transition-state theory on r²SCAN+rVV10 run on amorphous SiO2 with 4.1 OH per nm², reaction O-H* + AlMe3 → O-AlMe2* + CH4 (AlMe3 = trimethylaluminium) at a full inhibitor layer of bis(dimethylamino)dimethylsilane (bound by SiMe2(NMe2)2 + H* → SiC4H12N* + C2H7N; 2.1 per nm²), 1.45 nm² cell, gas at 10 Pa (remark: not checked against measurements; one patch of a glass that a learned potential made; the slab has a lower form; with estimated vibrations) finished: log10 of the net rate per site in s⁻¹ at 150 °C, ignoring competing reactions = -2.2, log10 of the net rate per site in s⁻¹ at 250 °C, ignoring competing reactions = -1.5, log10 of the net rate per site in s⁻¹ at 350 °C, ignoring competing reactions = -1.5